Simulation summary

compound & system & functional & remark & activation energy from the adsorbed state [eV] & ETS (relative to separated reactants) [eV] & reverse activation energy [eV] & overall energy barrier (largest rise from any state to a later one) [eV] \\
\hline
F/α-cristobalite SiO₂(101) at a coverage of 4.9 nm⁻² & etch step (*O)3SiF + H(g) → (*O)2SiHF + *O• (H• breaking the Si-O back bond, from the Si side), 1.63 nm² supercell & HSE06-D3(BJ)//r²SCAN+rVV10 with a ωB97M-V cluster correction & r2SCAN+rVV10 missed its lab check on barriers; a lower path may exist; semilocal DFT tends to lower or remove radicals' barriers; the saddle may be that of another motion & 1.91 & 1.91 & 0.02 & 1.91 \\